{"formula": "monoclinic Sb₂AsS₂", "sg": "C2/m", "case": "Be dopant on an As site (BeAs), on 1 of 6 sublattice sites", "xc": "r2SCAN+D3(BJ)-ATM+SOC", "ΔE_sub [eV]": 1.7}
{"formula": "orthorhombic Mg₆Si₃Ge", "sg": "Amm2", "xc": "PET-OMAD-S (machine-learned potential)", "polycrystalline transverse sound velocity [km/s]": 3.201, "Debye temperature Θ_D from the average sound velocity [K]": 398.0}
{"formula": "triclinic NaIBr₃(1 0 0)", "sg": "P1̄", "case": "11.1 Å slab", "xc": "WC", "E_vac − E_VBM [eV]": 6.2}
{"formula": "SrBi2O4", "sg": "R-3m", "case": "Sn substituting for Bi, 1 in 8", "xc": "HSE06+D3(BJ)", "remark": "doubtful: it includes the strain energy of another functional's geometry", "ΔE_sub [eV]": -0.3}